With LAK on r2SCAN geometries, we obtain for an O atom (bonded to 2 In, 1 Ga and 1 Zn; 3.00 Å from the defect) at interstitial H (charge +1; as a hydroxyl; nearest metals Ga at 2.4 Å, Ga at 2.6 Å, Zn at 2.6 Å, Zn at 2.9 Å and Ga at 3.0 Å) in a-InGaZnO₄ at a low density of 5.53 g/cm³ (remark: such values missed their lab check; a learned potential made the glass) a quadrupole coupling C_Q of ¹⁷O of -1.04 MHz.